DFT results

In2Ga5P6As in P1, neutral P vacancy (site 1 of 6), 42-atom cell, from the pure elements | DFT-PBEsol | formation enthalpy: 2.49 eV
Ge<sub>4</sub>Si<sub>11</sub>C in Cm, neutral H<sub>i</sub> center, relative to the pure elements, supercell of 32 atoms | PET-MAD-S 1.6 (machine-learned potential) | formation enthalpy: -0.37 eV